Simulation summary

| compound | space group | theory | remark | enthalpy of mixing ΔH_mix from the Pmm2 end members Be2Cd2STe3 and Be2Zn2STe3 [meV/atom] |
|---|---|---|---|---|
| ordered BeZn0.5Cd0.5S0.5Te1.5 | #5 | PBE0 | doubtful: it includes the strain energy of another functional's geometry | 4.847 |